First-principles data

Q: What does transition-state theory on rev-vdW-DF2//r2SCAN+rVV10 give for the reaction [C2H5O]* + MoF6 → F* + [C2H5O]MoF5* at a full inhibitor layer of ethanol (bound by EtOH → C2H5O* + ½ H2; 6.7 per nm²), less one molecule per cell, on bare tungsten(110) (1.48 nm² cell, gas at 10 Pa) (remark: not checked against measurements; each molecule is taken to wait as the bound ion; from a constrained structure, not a true saddle; other bonds change too; the reference layer relaxed to a lower form; the top is only an upper limit; the top may be a constrained point on the way into the layer; with estimated vibrations)?
A: The log10 of the rate constant of the reverse reaction in s⁻¹ at 400 °C is -0.7 and the log10 of the reaction probability at 400 °C is -1.2.

Q: What does r2SCAN+rVV10 give for MoO2Cl2 adsorbed on a full inhibitor layer of pyridine (bound by pyridine → C5H4N* + H*; 2.0 per nm²) on a-MoO3 surface (4.1 OH nm⁻²) representing the native oxide of molybdenum (1.46 nm² cell) (remark: a structure isn't fully relaxed; its electronic state is in doubt; one patch of a glass that a learned potential made)?
A: The nearest-neighbor distance from the molecule's O to surface H is 1.61 Å, the nearest-neighbor distance from the molecule's Mo to surface O is 1.83 Å, the z-position of the precursor Mo relative to the top heavy atom of the undisturbed layer is -1.8 Å and the Q_Bader(adsorbate) is -0.47 e.

Task: estimate the r2SCAN+rVV10 result for (2,4-dimethylpentadienyl)(ethylcyclopentadienyl)ruthenium adsorbed on a full inhibitor layer of ethanol (bound by EtOH → C2H5O* + ½ H2; 5.7 per nm²), less one molecule per cell, on bare Ru(0001) (1.57 nm² cell) (remark: not checked against measurements).
Answer: non-dissociative adsorption energy (negative if bound) -0.64 eV

Q: What does rev-vdW-DF2//r2SCAN+rVV10 give for the reaction [C5H7O2]* + RuCpEt(CO)2 → [C5H7O2]Ru(C5H5)Et(CO)* + CO (RuCpEt(CO)2 = dicarbonyl(cyclopentadienyl)(ethyl)ruthenium) at a full inhibitor layer of acetylacetone (enol) (bound by Hacac → C5H7O2* + ½ H2; 3.4 per nm²), less one molecule per cell, on bare TiN(100) surface (1.78 nm² cell) (remark: not checked against measurements; from a constrained structure, not a true saddle; its electronic state is in doubt; other bonds change too)?
A: The Ea from the adsorbed state is 3.31 eV.

Task: estimate the r2SCAN+rVV10 result for the reaction Ru(cymene)(chd·H)* + H2 → RuH(cymene)(chd·H)* + H* (with that H on an atom that held the fragment) on a-SiO2 (4.1 OH nm⁻²) bearing O-Ru(cymene)(chd·H)* from O-H* + Ru(cymene)(chd) → O-Ru(cymene)(chd·H)* (1.45 nm² cell) (remark: not checked against measurements; a lower path may exist; one patch of a glass that a learned potential made; the precursor's own reaction is doubtful; the slab has a lower form).
Answer: Ea from the adsorbed state 1.11 eV and ETS relative to the separated reactants 0.97 eV

Q: What does rev-vdW-DF2//r2SCAN+rVV10 give for the reaction C4H9O3P* + H* → C4H10 + O3P* at a full inhibitor layer of butylphosphonic acid (bound by BuPO3H2 → PC4H10O3* + H*; 2.8 per nm²) on wurtzite CoO(0001) with 5.7 bridging OH per nm² (a model of native cobalt oxide) (1.40 nm² cell) (remark: r2SCAN+rVV10 missed its lab check on layers' densities and losses; a product that is written as adsorbed lies loose; other bonds change too; this method nearly closes the oxide's gap)?
A: The energy of reaction to the adsorbed products is 1.23 eV, the energy change of reaction, with the gaseous product released from the surface is 1.68 eV and the desorption energy of the gaseous by-product is 0.44 eV.

Task: estimate the r2SCAN+rVV10 result for the reaction Ru(C6H6)(chd) → C12H13Ru* + H* (by C-H scission; Ru(C6H6)(chd) = (benzene)(1,3-cyclohexadiene)ruthenium) at a full inhibitor layer of butanethiol (bound by BuSH → C4H9S* + ½ H2; 6.1 per nm²), less one molecule per cell, on bare Cu(111) (1.48 nm² cell) (remark: not checked against measurements).
Answer: ETS relative to the separated reactants 2.06 eV, Ea from the adsorbed state 2.67 eV, ΔETS, inhibited minus uninhibited surface, each at its best site 2.08 eV and reaction energy from the separated reactants to the adsorbed products 1.63 eV

Task: estimate the HSE06-D3(BJ)//r2SCAN+rVV10 result for the reaction MoCl5 → MoCl4* + Cl* at a full inhibitor layer of butanethiol (bound by BuSH + F* → C4H9S* + HF; 4.2 per nm²) on fluorine-functionalized amorphous HfO2 at a coverage of 6.7 F/nm² (1.19 nm² cell) (remark: not checked against measurements; one patch of a glass that a learned potential made; the slab has a lower form).
Answer: reaction energy from the separated reactants to the adsorbed products -1.90 eV

Q: What does rev-vdW-DF2//r2SCAN+rVV10 give for H2 adsorbed on amorphous Ta2O5 with 4.7 OH per nm², carrying the product of O-H* + Ru(acac)3 → O-Ru(acac)2* + Hacac (1.27 nm² cell) (remark: not checked against measurements; a structure isn't fully relaxed; one patch of a glass that a learned potential made; the slab has a lower form)?
A: The non-dissociative adsorption energy (negative if bound) is -0.61 eV.

Q: What does transition-state theory on optB88-vdW//r2SCAN+rVV10 give for the reaction MoOCl3* + H2 → MoHOCl2* + HCl on AlN(0001), with NH2 on three in four of the top Al atoms and NH3 on the rest, carrying the product of N-H* + MoOCl4 → N-MoOCl3* + HCl (1.00 nm² cell, gas at 10 Pa) (remark: not checked against measurements; the polar slab has an unscreened field; the precursor's own reaction is doubtful)?
A: The log10 of the net rate per site in s⁻¹ at 150 °C, ignoring competing reactions is -7.3, the log10 of the net rate per site in s⁻¹ at 250 °C, ignoring competing reactions is -5.4, the log10 of the net rate per site in s⁻¹ at 350 °C, ignoring competing reactions is -4.0 and the log10 of the net rate per site in s⁻¹ at 450 °C, ignoring competing reactions is -3.0.

Task: estimate the transition-state theory on optB88-vdW//r2SCAN+rVV10 result for the reaction Mo(cht)(CO)3 → Mo(cht)(CO)2* + CO* (Mo(cht)(CO)3 = tricarbonyl(cycloheptatriene)molybdenum) at a full inhibitor layer of acetic acid (bound by AcOH → C2H3O* + O* + ½ H2; 3.9 per nm²), less one molecule per cell, on bare molybdenum(110) (1.54 nm² cell, gas at 10 Pa) (remark: not checked against measurements; a higher saddle may lie on the way; with estimated vibrations).
Answer: Arrhenius activation energy of the surface reaction starting from the adsorbed state at 250 °C 0.40 eV, base-10 logarithm of the unimolecular rate constant from the adsorbed state in s⁻¹ at 250 °C 9.2, log10 of the rate constant of the reverse reaction in s⁻¹ at 250 °C 8.8 and log10 of the site-normalized forward reaction rate in s⁻¹ at 250 °C, treating the reaction as irreversible 4.1

Task: estimate the r2SCAN+rVV10 result for the reaction MoOCl3* + H2 → MoHCl3(OH)* on product state of O-H* + MoOCl4 → O-MoOCl3* + HCl on hydroxylated monoclinic ZrO2(-111) (4.5 bridging OH nm⁻²) (1.33 nm² cell).
Answer: Bader partial charge on the reacting Mo atom in the transition-state structure 2.53 e and Bader partial charge on the reacting O atom in the transition-state structure -1.12 e

Task: estimate the transition-state theory on optB88-vdW//r2SCAN+rVV10 result for the reaction Hf(NMe2)4 → Hf(NMe2)3* + NMe2* (Hf(NMe2)4 = tetrakis(dimethylamido)hafnium) at a full inhibitor layer of aniline (bound by aniline → C6H6N* + H*; 2.7 per nm²) on bare NiSi(010), in the setting Pnma, whose b is the shortest axis (1.13 nm² cell, gas at 10 Pa) (remark: not checked against measurements; from a constrained structure, not a true saddle; the product can fall back, so it assumes a further step that takes 1 s; the slab has a lower form; with estimated vibrations).
Answer: log10 of the net rate per site in s⁻¹ at 150 °C, ignoring competing reactions -36.1, log10 of the net rate per site in s⁻¹ at 250 °C, ignoring competing reactions -33.1 and log10 of the net rate per site in s⁻¹ at 350 °C, ignoring competing reactions -31.1

Task: estimate the RPBE//r2SCAN+rVV10 result for the reaction MoF6 → MoF5* + F* on bare CoSi2(111), ending in a Si-Co-Si trilayer (1.10 nm² cell) (remark: not checked against measurements; a structure isn't fully relaxed; other bonds change too).
Answer: reaction energy from the separated reactants to the adsorbed products -1.17 eV

Task: estimate the r2SCAN+rVV10 result for GeCl4 adsorbed on Si0.5Ge0.5(100)-(2×1) slab with one H adsorbed on each atom of the surface dimers (1.22 nm² cell) (remark: one random arrangement of the alloy).
Answer: nearest-neighbor distance from the molecule's Ge to surface H 3.06 Å

Task: estimate the transition-state theory on optB88-vdW//r2SCAN+rVV10 result for bis(acetylacetonato)dicarbonylruthenium adsorbed on bare cobalt(0001) (1.47 nm² cell) (remark: not checked against measurements; crowded by its periodic images; the adsorbed molecule has a nearly broken bond).
Answer: Arrhenius E_des for intact molecular desorption at 250 °C 1.80 eV, common logarithm of k_des in s⁻¹ for the molecularly adsorbed species leaving intact at 150 °C 0.2, common logarithm of k_des in s⁻¹ for the molecularly adsorbed species leaving intact at 250 °C 4.4, common logarithm of k_des in s⁻¹ for the molecularly adsorbed species leaving intact at 350 °C 7.1 and common logarithm of k_des in s⁻¹ for the molecularly adsorbed species leaving intact at 450 °C 9.1

Task: estimate the ωB97M-V//r2SCAN+rVV10 result for the reaction O-H* + MoO2Cl2 → O-MoO2Cl* + HCl at a full inhibitor layer of octylphosphonic acid (bound by OctPO3H2 → OctPO3H2*; 4.5 per nm²), less one molecule per cell, on a-Al2O3 with a surface OH coverage of 7.2 per nm² (1.11 nm² cell) (remark: not checked against measurements; one patch of a glass that a learned potential made; the reference layer relaxed to a lower form; the slab has a lower form).
Answer: net reaction energy with reactants and products at infinite separation 0.20 eV

Task: estimate the r2SCAN+rVV10 result for the reaction Mo(cht)(CO)3 → C10H7MoO3* + H* (by C-H scission, on the surface's metal atoms; Mo(cht)(CO)3 = tricarbonyl(cycloheptatriene)molybdenum) on bare cubic-phase TaN(100) with a distortion (1.54 nm² cell) (remark: a structure isn't fully relaxed; the ideal slab's distortion is peculiar to this cell).
Answer: Bader partial charge on the reacting Ta atom in the transition-state structure 2.16 e, Bader partial charge on the reacting C atom in the transition-state structure -0.39 e and Bader partial charge on the reacting H atom in the transition-state structure -0.26 e

Q: What does rev-vdW-DF2//r2SCAN+rVV10 give for the reaction [C2H3O2]* + Ru(tmm)(CO)3 → [C2H3O2]Ru(tmm)(CO)2* + CO (Ru(tmm)(CO)3 = tricarbonyl(trimethylenemethane)ruthenium) at a full inhibitor layer of acetic acid (bound by AcOH → C2H3O2* + ½ H2; 7.2 per nm²) on bare platinum(111) (1.67 nm² cell) (remark: not checked against measurements; an unconfirmed saddle)?
A: The ETS relative to the separated reactants is 1.76 eV and the Ea from the adsorbed state is 2.04 eV.

Q: What does r2SCAN+rVV10 give for H2O adsorbed on a full inhibitor layer of 2,2,6,6-tetramethyl-3,5-heptanedione (enol) (bound by Hthd + NH2* → C11H19O2* + NH3; 1.7 per nm²) on amorphous Si3N4 with 4.3 NH2 and 4.3 NH per 100 Å² of surface (1.16 nm² cell) (remark: this method missed its lab check on layers' densities and losses; one patch of a glass that a learned potential made; the slab has a lower form)?
A: The non-dissociative adsorption energy (negative if bound) is -0.39 eV.

Task: estimate the ωB97M-V//r2SCAN+rVV10 result for the reaction Ge2H6 → GeH2(GeH3)* + H* (opening one of the surface's Si-Si bonds) on Si(110), with one H on each top Si atom (1.25 nm² cell) (remark: r2SCAN+rVV10 missed its lab check on barriers; a higher saddle may lie on the way; other bonds change too).
Answer: Ea from the adsorbed state 2.70 eV and ETS relative to the separated reactants 2.38 eV